With PBEsol, we obtain for Li<sub>2</sub>MnSe<sub>4</sub>Si in I-42m, no. 121 (+2.25% biaxial strain in the (001) plane) an orientationally averaged effective hole mass (harmonic average) of 0.634 m0, a maximum spin magnetic moment on a single atom of 4.225 Bohr magnetons, an E<sub>strained</sub> − E<sub>unstrained</sub> of 4.101 meV atom⁻¹ and an average in-plane stress (tensile positive) of 1.284 GPa.
Calculations on Ba<sub>4</sub>Br<sub>2</sub>ClIN<sub>4</sub>Si<sub>2</sub> in P1, no. 1 with PBEsol (remark: doubtful) yield an orientationally averaged effective hole mass (harmonic average) of 4.449 m0.
With r2SCAN, we obtain for pyrite-type N<sub>2</sub>Si (-2.4% biaxial strain in the (001) plane) (remark: doubtful) an orientationally averaged effective hole mass (harmonic average) of 0.717 m0.
With r2SCAN+D3(BJ), we obtain for C<sub>7</sub>H<sub>5</sub>P in Pc, no. 7 (remark: doubtful) an orientationally averaged effective hole mass (harmonic average) of 2.602 m0.
Calculations on Bi<sub>2</sub>CaO<sub>6</sub> in P-31m, no. 162 (+1% biaxial strain in the (10-10) plane) with r2SCAN (remark: doubtful) yield an orientationally averaged effective hole mass (harmonic average) of 3.692 m0.
Calculations on Cs4Ca2Cl4IBr3 in Amm2 (+1% uniaxial strain along [010]) with LDA (remark: doubtful) yield an orientationally averaged effective hole mass (harmonic average) of 1.661 m0.
With AM05, we obtain for ordered Ga<sub>0.5</sub>Al<sub>0.5</sub>As in P-4m2, no. 115 (+5.4% shear strain between [100] and [001]) an orientationally averaged effective hole mass (harmonic average) of 0.156 m0, an E<sub>strained</sub> − E<sub>unstrained</sub> of 11.06 meV atom⁻¹ and a τ of 2.864 GPa.
With r2SCAN, we obtain for Ge<sub>2</sub>HgMgP<sub>4</sub> in I-4, no. 82 (-2.4% uniaxial strain along [001]) an orientationally averaged effective hole mass (harmonic average) of 0.274 m0, a median of the optical transition energies of 4.010 eV, an E<sub>strained</sub> − E<sub>unstrained</sub> of 2.387 meV atom⁻¹ and an axial stress under uniaxial loading (tensile positive) of -1.347 GPa.